Calculated properties

When Pd6CuAu2Zn3 in Cmmm is calculated with DFT-r2SCAN, the electronic density of states near the Fermi level (within about 0.4 eV) is 0.255 states/eV per atom. We ran vdW-DF3-opt1 on La2Y4SnSiC2 in I4/mmm and found that its electronic density of states near the Fermi level (within about 0.4 eV) is 0.469 states/eV per atom. When Fe3S4 in Fd-3m (at 5 GPa) is calculated with DFT (LDA), the electronic density of states near the Fermi level (within about 0.4 eV) is 1.206 states/eV per atom and the maximum spin magnetic moment on a single atom is 0.000 μB. We ran DFT-PBEsol on TaNb2W3 in P4/mmm and found that its electronic density of states near the Fermi level (within about 0.4 eV) is 0.718 states/eV per atom and its largest normal-mode wavenumber at the simulation cell's Brillouin-zone center is 251.2 1/cm. We ran r²SCAN+SOC on BaLaTeS in C2/m and found that its electronic density of states near the Fermi level (within about 0.4 eV) is 0.481 states/eV per atom and its energy relative to the composition-weighted average of BaLaTe2 and BaLaS2 in their R-3m forms is 56.59 meV/atom. When Ru4CuPtAl6 in C2/m is calculated with DFT-PBEsol, the electronic density of states near the Fermi level (within about 0.4 eV) is 0.212 states/eV per atom, the arithmetic mean of the Voigt and Reuss shear moduli is 118.8 GPa, the Hill-averaged Young's modulus is 298.6 GPa, the largest normal-mode wavenumber at the simulation cell's Brillouin-zone center is 372.1 1/cm, the energy relative to the composition-weighted average of Ru2PtAl3 and Ru2CuAl3 in their Cmmm forms is -16.88 meV/atom and the Poisson's ratio (Voigt–Reuss–Hill average) is 0.256. We ran optB86b-vdW on ordered La3P2Te0.5Se0.5 in C2/m and found that its electronic density of states near the Fermi level (within about 0.4 eV) is 0.362 states/eV per atom. We ran DFT-HSE06 on ordered Cd0.75Hg0.25TlCl in I-42m and found that its electronic density of states near the Fermi level (within about 0.4 eV) is 0.092 states/eV per atom. We ran DFT-PBEsol on HfTiN in Cmmm and found that its electronic density of states near the Fermi level (within about 0.4 eV) is 0.477 states/eV per atom, its largest normal-mode wavenumber at the simulation cell's Brillouin-zone center is 615.2 1/cm and its energy relative to the composition-weighted average of Ti2N and Hf2N in their P42/mnm forms is 8.732 meV/atom. We ran HSEsol+SOC on La3As2Se in C2/m and found that its electronic density of states near the Fermi level (within about 0.4 eV) is 0.272 states/eV per atom. When LaPtIn3 in Fmm2 is calculated with HSEsol, the electronic density of states near the Fermi level (within about 0.4 eV) is 0.401 states/eV per atom. When V2Ru in C2/m is calculated with AM05, the electronic density of states near the Fermi level (within about 0.4 eV) is 0.793 states/eV per atom. We ran DFT-PBEsol on AlIn3NPAs2 in Amm2 and found that its electronic density of states near the Fermi level (within about 0.4 eV) is 0.181 states/eV per atom and its energy relative to the composition-weighted average of Al4NPAs2 and In4NPAs2 in their Amm2 forms is 57.89 meV/atom. We ran optB86b-vdW on ordered LaPtSb0.5As0.5 in C2/m and found that its electronic density of states near the Fermi level (within about 0.4 eV) is 0.405 states/eV per atom. We ran PBEsol+SOC on ordered Ta0.5Nb0.5Co2Al3 in I4/mmm (in the TaNbRh4Al6 lattice) and found that its electronic density of states near the Fermi level (within about 0.4 eV) is 0.574 states/eV per atom, its maximum spin magnetic moment on a single atom is 0.244 μB and its largest absolute orbital contribution to an atom's magnetic moment is 0.010 μB. When Mg3Hf2ZrPd6 in Immm is calculated with r²SCAN+SOC, the electronic density of states near the Fermi level (within about 0.4 eV) is 0.565 states/eV per atom. When Lu2CuO4 in Cmce is calculated with DFT-HSE06, the electronic density of states near the Fermi level (within about 0.4 eV) is 0.112 states/eV per atom. We ran DFT-PBEsol on CoCu3 in C2/m and found that its electronic density of states near the Fermi level (within about 0.4 eV) is 0.669 states/eV per atom, its spin polarisation of the electronic states near the Fermi level is -48.60 %, its largest normal-mode wavenumber at the simulation cell's Brillouin-zone center is 282.7 1/cm and its maximum spin magnetic moment on a single atom is 1.536 μB. We ran r²SCAN+D3(BJ)-ATM on Ca3YLu2Rh6 in Cmmm and found that its electronic density of states near the Fermi level (within about 0.4 eV) is 0.357 states/eV per atom and its energy relative to the composition-weighted average of CaYRh2 and CaLuRh2 in their P4/mmm forms is 1.687 meV/atom. When Au6Bi3Te2Se in Cm is calculated with DFT-r2SCAN, the electronic density of states near the Fermi level (within about 0.4 eV) is 0.374 states/eV per atom, the arithmetic mean of the Voigt and Reuss shear moduli is 16.99 GPa, the Hill-averaged Young's modulus is 46.59 GPa, the Poisson's ratio (Voigt–Reuss–Hill average) is 0.371, the vL (polycrystal) is 2.622 km/s and the polycrystalline shear wave velocity is 1.186 km/s. When MoV2 in I41/amd is calculated with DFT (LDA), the electronic density of states near the Fermi level (within about 0.4 eV) is 0.884 states/eV per atom. We ran HSE12 on CdPt in P4/mmm and found that its electronic density of states near the Fermi level (within about 0.4 eV) is 0.190 states/eV per atom and its largest normal-mode wavenumber at the simulation cell's Brillouin-zone center is 168.7 1/cm. We ran HSEsol on Ti3V3Mo2WCo3 in Imm2 and found that its electronic density of states near the Fermi level (within about 0.4 eV) is 0.407 states/eV per atom and its energy relative to the composition-weighted average of TiVMoCo and TiVWCo in their F-43m forms is -0.704 meV/atom. When Ta2VC3 in P4/mmm is calculated with r²SCAN+SOC, the electronic density of states near the Fermi level (within about 0.4 eV) is 0.421 states/eV per atom.